Calculated properties

Compound; Symmetry; Theory; Average volume per atom [Å³/atom]
orthorhombic ZnMgSiS4; Imma; r²SCAN; 18.3